| Compound | Space group | Case | Method | Remark | Work function [eV] |
|---|---|---|---|---|---|
| intermetallic Sr$_{3}$Mg$_{2}$Al$_{4}$(010) slab | C2/m, No. 12 | 4.8 Å film | vdW-DF3-opt1 | - | 2.68 |
| HfGe | Fm-3m | (001) surface, 10.7 Å film | DFT-r2SCAN | doubtful | 4.39 |
| intermetallic Co$_{3}$Cu$_{4}$(11$\bar{2}$0) slab | R3m, No. 160 | 3.7 Å film | r²SCAN+rVV10 | - | 4.47 |
| intermetallic Ba$_{4}$Rh$_{2}$AuZn(11$\bar{2}$0) slab | P$\bar{6}$m2, No. 187 | 4.5 Å film | DFT-HSE06 | - | 2.49 |
| PdSeI$_{2}$(010) slab | P$\bar{1}$, No. 2 | 6.3 Å film | DFT-HSE06 | - | 5.77 |
| ScVO$_{3}$ (scandium vanadium oxide) | R$\bar{3}$, No. 148 | (11$\bar{2}$0) surface, 5.1 Å film | DFT-PBEsol | - | 3.63 |
| MgV4S8 | F-43m | (001) surface, 4.9 Å film | DFT-PBEsol | - | 5.33 |
| intermetallic Au$_{3}$Ag$_{6}$In$_{2}$ | - | thin film exposing the (001) face, about 10 Å thick (on the ordered crystal's own axes), with Co for the outermost Ag | DFT-PBEsol | - | 4.35 |
| intermetallic Zr$_{2}$AuAg(100) slab | I4/mmm, No. 139 | 4.2 Å film | r²SCAN+SOC | - | 3.63 |
| IrSbP(001) slab | P2$_{1}$/c, No. 14 | 5.8 Å film | DFT-PBEsol | doubtful | 4.69 |
| intermetallic ScPtGaAl | - | thin film exposing the (110) face, about 12 Å thick (on the ordered crystal's own axes), with Lu for the outermost Sc | DFT-PBEsol | - | 3.24 |
| intermetallic Pt$_{2}$CuGa(100) slab | I4/mmm, No. 139 | 4.0 Å film | MS-PBEl | - | 4.96 |
| VTaC$_{2}$ (vanadium tantalum carbide) | - | thin film exposing the (100) face, about 13 Å thick, with Nb for the outermost V | HSEsol | - | 3.58 |
| K$_{2}$N$_{2}$Cl | - | thin film exposing the (010) face, about 8 Å thick (on the ordered crystal's own axes), with Cs for the outermost K | optB86b-vdW | - | 1.60 |
| Ca6PdBi2 | P-62m | (10-10) surface, 14.5 Å film | DFT-PBEsol | - | 2.91 |
| Hf$_{4}$ZrC$_{2}$N$_{3}$(100) slab | C2/m, No. 12 | 18.6 Å film | HSE12 | - | 3.82 |
| intermetallic La$_{3}$IrNi$_{2}$Zn$_{3}$ | - | thin film exposing the (10$\bar{1}$0) face, about 12 Å thick (on the ordered crystal's own axes) | DFT-r2SCAN | - | 2.62 |
| Pt5Cu4 | I4/mmm | (100) surface, 4.0 Å film | DFT (LDA) | - | 5.16 |
| intermetallic Y$_{2}$IrGa$_{3}$(10$\bar{1}$0) slab | P6$_{3}$/mmc, No. 194 | 14.1 Å film | DFT-PBEsol | - | 3.15 |
| Sc4GaGeC2 | P-6m2 | (11-20) surface, 8.2 Å film | HISS | - | 2.97 |
| Ti$_{4}$VN$_{4}$ (titanium vanadium nitride) | I4/m, No. 87 | (001) surface, 6.3 Å film | DFT-r2SCAN | - | 2.90 |
| AuTlS$_{2}$ (gold thallium sulfide) | P4/mbm, No. 127 | (100) surface, 11.1 Å film | vdW-DF3-opt2 | - | 5.26 |
| Sc$_{6}$SiTe$_{5}$(010) slab | C2/m, No. 12 | 12.2 Å film | DFT-r2SCAN | - | 3.36 |
| Ti2NAs | R3m | (11-20) surface, 4.7 Å film | DFT (LDA) | - | 4.23 |
| intermetallic HfTiBi(001) slab | Pnma, No. 62 | 9.1 Å film | r²SCAN+SOC | - | 3.98 |
| intermetallic Ta$_{2}$MoCo(110) slab | P4/mmm, No. 123 | 6.7 Å film | DFT-PBEsol | - | 4.71 |
| Ni3Cu2Al | P-3m1 | (0001) surface, 6.2 Å film | r²SCAN+rVV10 | - | 5.08 |
| intermetallic Co$_{2}$PdNi(11$\bar{2}$0) slab | P$\bar{6}$m2, No. 187 | 5.1 Å film | DFT-HSE06 | - | 4.26 |
| intermetallic Hf$_{3}$Au$_{5}$(110) slab | P4/mmm, No. 123 | 7.4 Å film | r²SCAN+rVV10 | - | 4.51 |
| Pd2CuIn4 | R-3m | (10-11) surface, 10.9 Å film | HSEsol | - | 3.99 |
| YGaGe (yttrium gallium germanide) | P3m1, No. 156 | (11$\bar{2}$0) surface, 6.2 Å film | DFT-HSE06 | doubtful: the cell's symmetry or starting geometry may have kept it from a lower structure | 4.17 |
| intermetallic Nb$_{6}$Mo$_{5}$Cu(001) slab | Immm, No. 71 | 13.5 Å film | DFT-r2SCAN | - | 4.72 |